{"compound": "Nb14IrPd", "space_group": "Cmmm", "method": "DFT-r2SCAN", "ħω_p [eV]": 4.97, "rms electron group velocity at EF [×10⁵ m/s]": 4.28, "resistivity–mean free path product (ρλ) [×10⁻¹⁶ Ω m²]": 9.44, "lowest free-carrier plasma energy [eV]": 4.38, "maximum plasma energy ħω_p [eV]": 5.54, "resistivity scaling figure of merit ρλ for the best axis [×10⁻¹⁶ Ω m²]": 7.71}
{"compound": "GaAg₂Mg₃Y₃", "space_group": "P6̄2m", "method": "DFT-r2SCAN", "bare conduction-electron plasma energy Ep [eV]": 3.62, "smallest eigenvalue of the unscreened plasma frequency tensor [eV]": 2.88, "lowest-energy plasmon [eV]": 12.08, "plasmonic quality factor −ε1/ε2 at 633 nm": 0.37, "solar absorptance of an opaque sample [%]": 36, "visible transmittance T_vis at a film thickness of 10 nm [%]": 27}
{"compound": "InNi₅V", "space_group": "P4/mmm", "method": "DFT-r2SCAN", "C_abs/V of a small sphere in water (400–700 nm) [μm²/μm³]": 11, "C_abs/V of a small sphere in water (700–1350 nm) [μm²/μm³]": 2.4}
{"compound": "Sc4FeIn3", "space_group": "P4/mmm", "method": "DFT-r2SCAN", "ħω_p [eV]": 3.17, "rms electron group velocity at EF [×10⁵ m/s]": 3.78, "resistivity–mean free path product (ρλ) [×10⁻¹⁶ Ω m²]": 21.1, "lowest free-carrier plasma energy [eV]": 0.81, "maximum plasma energy ħω_p [eV]": 3.84, "resistivity scaling figure of merit ρλ for the best axis [×10⁻¹⁶ Ω m²]": 14.6}